Simulation summary

rev-vdW-DF2//r2SCAN+rVV10 gives the reaction C4H12NOSi* + H* → C4H13NOSi at a full inhibitor layer of bis(dimethylamino)dimethylsilane (bound by SiMe2(NMe2)2 + H* → SiC4H12N* + C2H7N; 2.1 per nm²) on amorphous SiO2 with 4.1 OH per nm² (1.45 nm² cell) (remark: r2SCAN+rVV10 missed its lab check on layers' densities and losses; one patch of a glass that a learned potential made; the slab has a lower form) an E_rxn, separated final state of 2.14 eV.

optB88-vdW//rev-vdW-DF2 predicts that the decomposition of surface-bound CH3C(CH2)(O)C(CH2)CH2 to surface-bound CH3C(CH2)(O)C(CH)CH2 and hydrogen adatom on Ru(10-11) (remark: not checked against measurements) has a ΔE of reaction with adsorbates at infinite separation of -0.20 eV.